When the elementary step Ti(NH)F4* → TiF4* + NH* on TiN(100) with mixed N/Ti termination is calculated with harmonic transition-state theory on r²SCAN+rVV10//rev-vdW-DF2 (remark: the same calculation in rev-vdW-DF2 missed its lab check on barriers; the barrier may be too low, as DFT didn't follow the whole path), the log10 kf(200 °C) in s⁻¹ is -12.3, the log10 kf(300 °C) in s⁻¹ is -7.9, the log10 kf(400 °C) in s⁻¹ is -4.8 and the log10 of the site-normalized backward rate constant in s⁻¹ at unit coverages, 300 °C is 0.0. We ran RPBE on He(i) migration in fluorite-type CoSi2 [#225] (path: the lowest for long-range travel) (remark: not checked against measurements) and found that its ΔP_min, lowest principal value of the transition-state elastic dipole tensor less the orientational average of the ground-state one (P > 0 for expansion) is 7.6 eV, its ΔP2 (ΔP1 ≤ ΔP2 ≤ ΔP3), principal values of the saddle-point elastic dipole minus the orientation-averaged ground-state dipole, positive = expansive is 8.0 eV and its largest principal value of the saddle-point elastic dipole tensor relative to the orientationally averaged ground-state dipole tensor (positive for lattice expansion) is 11.3 eV. When the reaction O-H* + GeCl4 → O-GeCl3* + HCl on methyl-functionalized amorphous SiO2 (model of SiOCH) with 2.8 Si-CH3/nm² and 1.4 OH/nm² (slab cell with a surface area of 1.45 nm²) is calculated with optB88-vdW//r²SCAN+rVV10 (remark: r2SCAN+rVV10 missed its lab check on barriers; one patch of a glass that a learned potential made; the slab may have a lower form), the ETS − EIS, with the adsorbed state as initial state (IS) is 1.08 eV and the transition-state level, with the zero of energy at the separated reactants is 0.46 eV. When the reaction O-H* + O-AlMe2* → (O)2AlMe* + CH4 (later ligand exchange; following O-H* + AlMe3 → O-AlMe2* + CH4; the grafted Al is bonded to one O and one OH of the surface) on a-InGaZnO4 with 6.9 OH/nm² (lateral cell area of 1.16 nm²) is calculated with transition-state theory on r²SCAN+rVV10 (remark: this method missed its lab check on barriers; one patch of a glass that a learned potential made), the decadic logarithm of the kinetic constant for passing over the barrier, k in s⁻¹, at 100 °C is 0.6, the decadic logarithm of the kinetic constant for passing over the barrier, k in s⁻¹, at 200 °C is 2.9, the decadic logarithm of the kinetic constant for passing over the barrier, k in s⁻¹, at 300 °C is 4.3 and the decadic logarithm of the kinetic constant for passing over the barrier, k in s⁻¹, at 400 °C is 5.4. When a surface O atom (bonded to H and Ga; accepting an H bond from O; level with the surface's top heavy atom; one of 9 alike) of GaN(0001) with 75% OH and 25% H2O on the top-layer Ga sites is calculated with r²SCAN ΔSCF on r²SCAN+rVV10 geometries (remark: its lab check passed, but had no case like this; the slab has an unscreened polarization field; the surface is metastable, as it has a lower form), the O 1s BE (vs. E_vac, one-point calibration to experiment) is 536.27 eV. We ran optB88-vdW//r²SCAN+rVV10 on the reaction N-H* + Hf(MeCp)2Me(OMe) → N-Hf(MeCp)2Me* + MeOH (Hf(MeCp)2Me(OMe) = methoxo(methyl)bis(methylcyclopentadienyl)hafnium) at a full inhibitor layer of acetic acid (bound by AcOH + NH2* → C2H3O2* + NH3; 4.3 per nm²), less one molecule per cell, on amorphous Si3N4 with 4.3×10¹⁴ cm⁻² NH2 and 4.3×10¹⁴ cm⁻² NH (slab cell with a surface area of 1.16 nm²) (remark: not checked against measurements; a spectator ligand has slipped on or left its metal; its edge-sharing tetrahedra may be unusually reactive; one patch of a glass that a learned potential made; the slab has a lower form) and found that its transition-state level, with the zero of energy at the separated reactants is 1.13 eV, its ETS − EIS, with the adsorbed state as initial state (IS) is 2.47 eV, its shift of the transition-state energy by the inhibitor, inhibited less uninhibited surface, each at its best site is 1.37 eV, its energy of the adsorbed products relative to the separated reactants is 0.82 eV and its E(separated products) − E(separated reactants) is 1.26 eV. When Si on Zr's site in HfZrO4 [P21] (an ordered alloy) is calculated with DFT (r2SCAN), the no. of unpaired electrons for defect charge 0 is 0.0, the no. of unpaired electrons for defect charge -1 is 1, the no. of unpaired electrons for defect charge -2 is 0.0 and the Si site-projected magnetic moment inside the PAW augmentation sphere, defect charge -1 is 0.35 μ_B. When the gas-phase reaction VHCl3 → VCl3 + H is calculated with CCSD(T)//PBE0-D3(BJ) (remark: not checked against measurements; the program warned about an electronic state), the bond dissociation enthalpy (BDE) at 298 K is 201.4 kJ/mol.